Computed values

formula; symmetry; case; method; greatest distance moved by any host atom [Å]
Al7AuSr2; P4mm, no. 99; neutral Au_i defect, 40-atom supercell; r2SCAN; 1.098